* OH-terminated α-cristobalite SiO₂(101) bearing 4.9 single Si–OH groups per square nanometer, surface O atom (bonded to Si, and to Hf of the adsorbate; 0.4 Å below the adsorbate-free surface's top heavy atom) beside the adsorbed product of the step O-Hf(NEt2)3* + H → O-Hf(NEt2)2(NEtCHMe)* + H2 (earlier: Hf(NEt2)4 binds at O-H and loses NEt2 as HNEt2), adsorbed at an areal density of 0.61/nm²: PBEsol ΔSCF on r2SCAN+rVV10 geometries (remark: its lab check passed, but had no case like this; the product may have lower forms) O 1s BE (vs. E_vac of the adsorbate-free surface, one-point calibration to experiment) 536.33 eV, ΔBE(O 1s) vs. the substrate peak -1.61 eV